rev-vdW-DF2 predicts that *SiHBr3 → *SiBr3 + *H over Mo(321) (remark: this method missed its lab check; it probably has a faster way to split; only an estimate, as no saddle converged; a reactant or product has no intact minimum) has an apparent activation energy relative to the gas-phase reactant of -1.02 eV.
r2SCAN+rVV10//rev-vdW-DF2 predicts that NH3* → NH2* + H* on Ru(0001) precovered with 11.8 O/nm² (in-plane cell area 1.02 nm²) (remark: the same calculation in rev-vdW-DF2 missed its lab check on clean surfaces' barriers; any barrier to entering the layer is left out) has an apparent activation energy relative to the gas-phase reactant of 0.20 eV.